HSE06 hybrid DFT gives the complex formed by a vacant oxygen site and lanthanum incorporated on the aluminum sublattice in α-Al2O3 (lowest-energy structure taken separately for each charge) (remark: not checked against measurements) a formation energy relative to the unstrained crystal at -1.5% hydrostatic volume strain, charge +2, Fermi energy at the valence band edge of 373 meV, a formation energy relative to the unstrained crystal at +1.5% hydrostatic volume strain, charge +2, Fermi energy at the valence band edge of -375 meV, a strain-induced shift in formation energy under -2% in-plane biaxial strain on (001), q = +2, EF = E_VBM of 597 meV, a strain-induced shift in formation energy under +2% in-plane biaxial strain on (001), q = +2, EF = E_VBM of -314 meV, a ΔE_form (-1% strain, uniaxial stress ∥ [100], q = +2, EF at VBM, most stable orientation) of 90 meV and a ΔE_form (+1% strain, uniaxial stress ∥ [100], q = +2, EF at VBM, most stable orientation) of -72 meV. HSE06 hybrid DFT predicts that the complex formed by yttrium incorporated on the zirconium sublattice and yttrium incorporated on the zirconium sublattice in ordered Hf0.5Zr0.5O2 (Pc, monoclinic) (ordered alloy, lowest-energy configuration for each charge state) (remark: the pair may not be bound; not checked against measurements) has a formation energy relative to the unstrained crystal at -1.5% hydrostatic volume strain, charge -2, Fermi energy at the valence band edge of 294 meV, a formation energy relative to the unstrained crystal at +1.5% hydrostatic volume strain, charge -2, Fermi energy at the valence band edge of -276 meV, a strain-induced shift in formation energy under -2% in-plane biaxial strain on (001), q = -2, EF = E_VBM of 466 meV, a strain-induced shift in formation energy under +2% in-plane biaxial strain on (001), q = -2, EF = E_VBM of -402 meV, a ΔEf (q = -2, EF = E_VBM) at -1% strain under uniaxial stress along [100] of 17 meV and a ΔEf (q = -2, EF = E_VBM) at +1% strain under uniaxial stress along [100] of -14 meV.